DFT results

compound	space group	system	method	remark	e²qQ/h (⁹¹Zr) [MHz]	local spin population from Voronoi analysis [electrons]
monoclinic ZrO2	P21/c	La on Zr's site next to Y on Zr's site, charge -1, spin 1/2, about C1 symmetry, nucleus: Zr with 7 O at 2.04 to 2.34 Å, 4.02 Å from the atom with the most spin	PBEsol on HSE06 geometries	this charge is never the stable one	28.7	0.007